Calculated properties

At the r2SCAN+rVV10 level, the reaction [C2H3O2]* + Ru(tmm)(CO)3 → [C2H3O2]Ru(tmm)(CO)2* + CO (Ru(tmm)(CO)3 = tricarbonyl(trimethylenemethane)ruthenium) at a full inhibitor layer of acetic acid (bound by AcOH + OH* → C2H3O2* + H2O; 0.7 per nm²) on methylated amorphous SiO$_2$ with 2.8 Si-CH$_3$/nm² and 1.4 OH/nm² (model of SiOCH) (1.45 nm² cell) (remark: not checked against measurements; an unconfirmed saddle; one patch of a glass that a learned potential made; the slab may have a lower form) shows an E$_{TS}$ relative to the separated reactants of 1.58 eV and a transition-state energy relative to the adsorbed state of 2.11 eV.